First-principles data

[SevenNet-0 (machine-learned potential)] FeCo5Ga4 (space group P4/mmm), +0.8% biaxial strain in the (100) plane: strain-induced change in total energy = 0.588 meV atom⁻¹, mean in-plane stress σ_∥ (positive = tensile) = 0.991 GPa
[DFT-LDA] Rb2AgRuF6 (space group Fm-3m, No. 225): magnetic moment = 0.10 Bohr magnetons per atom
[DFT (PBEsol)] potassium tetratitanate (space group C2/m, No. 12), external pressure of 4 GPa (remark: doubtful): effective mass of electrons = 2.43 m0
[SCAN] AlScPt2Ga2 (space group P-3m1): DOS within ~0.2 eV of E_F = 0.375 states/eV per atom
[DFT-LDA] C5H12Cl2N4OZn (space group P-1, No. 2), external pressure of 6 GPa: effective mass of electrons = 1.92 m0
[DFT (PBEsol)] As3Al2N3P2 (space group Cm, No. 8), at the lattice parameters of In3Al2N3P2: calculated band gap = 0.00 eV
[DFT (PBEsol)] Mg2In6N (space group Fm-3m, No. 225) (remark: doubtful): DOS within ~0.2 eV of E_F = 0.328 states/eV per atom
[r2SCAN meta-GGA] CsRb2MnO4 (space group I-42m, No. 121): heat of formation = -1.83 eV per atom